Computed values

Task: estimate the DFT-HSE06 result for the Cr_Mg defect in cubic MgO (Fm-3m) (charge +2, spin 1, about C2h symmetry, nucleus: Mg with 6 O at 2.06 to 2.14 Å, 3.01 Å from the atom with the most spin, mean of 8 alike) (remark: the isotropic part lacks core polarization).
Answer: isotropic ²⁵Mg hyperfine coupling a -0.78 MHz and axial ²⁵Mg hyperfine coupling b (A∥ = a + 2b) -0.20 MHz

Task: estimate the optB86b-vdW result for MoS2 (5 layers, AbA CaC AbA BaB AbA) (stacking order: bottom → top, anions: uppercase) (remark: not checked against measurements; this method probably binds layers somewhat too strongly).
Answer: interlayer binding energy (per interface) 25.28 meV/Å²